DFT results

When a missing Si atom next to a missing C atom in 4H-SiC (space group P6$_3$mc) (4H polytype, charge -3, spin 1/2, on the hexagonal site of C and the quasi-cubic site of Si, about Cs symmetry, nucleus: C with 4 Si at 1.87 to 1.91 Å, 1.87 Å from the atom with the most spin) is calculated with r2SCAN on HSE06 geometries, the Voronoi spin population of the atom is 0.031 electrons.
We ran HSE06 on substitutional Y in diamond cubic Si (charge 0, spin 1/2, about C1 symmetry, nucleus: Si with 4 Si at 2.32 to 2.37 Å, 2.32 Å from the atom with the most spin) (remark: sensitive to the k-mesh) and found that its Voronoi spin population of the atom is 0.023 electrons, its l = 0 projected spin population in the atom's PAW sphere is 0.003 electrons, its local p-channel spin population (PAW-sphere projection) is 0.004 electrons and its d-projected spin magnetization within the atom's PAW sphere is 0.002 electrons.
When B substituting for Si in quartz (SiO$_2$) (space group P3$_2$21) (charge 0, spin 1/2, about C1 symmetry, nucleus: Si with 4 O at 1.61 to 1.62 Å, 3.54 Å from the atom with the most spin) is calculated with r2SCAN on HSE06 geometries, the Voronoi spin population of the atom is 0.000 electrons.
We ran r2SCAN on HSE06 geometries on F substituting for O in cubic Y$_2$O$_3$ (charge 0, spin 1/2, about C1 symmetry, nucleus: Y with 6 O at 2.28 to 2.34 Å, 3.71 Å from the atom with the most spin) (remark: this charge is never the stable one) and found that its Voronoi spin population of the atom is 0.115 electrons.